First-principles data

Crystal & Symmetry & Case & Method & Remark & Result \\
\hline
antifluorite Mg$_{2}$C & - & (110)-plane biaxial strain: +1.5% & PBEsol & - & energy relative to the unstrained cell 3.995 meV/atom; mean in-plane stress, positive in tension 3.147 GPa \\
ordered In$_{0.6}$Ga$_{0.4}$P$_{0.8}$Sb$_{0.2}$ & R3m & (0001)-plane biaxial strain: +1.6% & optB88-vdW & - & energy relative to the unstrained cell 4.615 meV/atom; mean in-plane stress, positive in tension 1.792 GPa \\
ordered Hg$_{0.25}$Zn$_{0.75}$Se$_{0.5}$Te$_{0.5}$ & P3m1 & under uniaxial strain of +3% in the [11$\bar{2}$0] direction & SevenNet-0+D3(BJ) (machine-learned potential) & - & energy relative to the unstrained cell 2.365 meV/atom; uniaxial stress, positive in tension 0.945 GPa \\
MgHg3SeTe3 & R3m & -0.8% biaxial strain in the (0001) plane & SOGGA & - & energy relative to the unstrained cell 0.986 meV/atom; mean in-plane stress, positive in tension -0.601 GPa \\
Ba2Pd2SiGe5 & Amm2 & +3.6% shear strain between [010] and [100] & SevenNet-0 (machine-learned potential) & - & energy relative to the unstrained cell 1.044 meV/atom; shear stress 0.406 GPa \\
β-Sn & - & under uniaxial strain of -3.6% in the [100] direction & GFN1-xTB (tight binding) & doubtful & energy relative to the unstrained cell -140.4 meV/atom; uniaxial stress, positive in tension 6.758 GPa \\
LiAuH$_{2}$ & R$\bar{3}$m & -3% [11$\bar{2}$0] uniaxial strain, lateral dimensions fixed & PBEsol+D3 & - & energy relative to the unstrained cell 2.406 meV/atom; uniaxial stress, positive in tension -2.861 GPa \\
graphite (C) & P6$_{3}$/mmc & under uniaxial strain of +2% in the [1$\bar{1}$00] direction & LDA & - & energy relative to the unstrained cell 11.09 meV/atom; uniaxial stress, positive in tension 20.39 GPa \\
Na$_{2}$TaBiO$_{6}$ & R3 & ε$_{biax}$ = +1.6% in the (10$\bar{1}$0) plane, all other strains zero & MACE-MPA-0 (machine-learned potential) & - & energy relative to the unstrained cell 5.392 meV/atom; mean in-plane stress, positive in tension 3.972 GPa \\
Si$_{4}$C$_{3}$Ge & I$\bar{4}$2m & under uniaxial strain of +1% in the [110] direction & PET-OMat-S (machine-learned potential) & - & energy relative to the unstrained cell 1.123 meV/atom; uniaxial stress, positive in tension 2.887 GPa \\
L12 PtNi3 & Pm-3m & +1.5% biaxial strain in the (001) plane, other dimensions held & MEAM (force field) & - & energy relative to the unstrained cell 7.248 meV/atom; mean in-plane stress, positive in tension 6.230 GPa \\
Ga$_{2}$SiS & I$\bar{4}$2d & +2% [100] uniaxial strain, lateral dimensions fixed & PET-OMat-S (machine-learned potential) & - & energy relative to the unstrained cell 2.549 meV/atom; uniaxial stress, positive in tension 1.820 GPa \\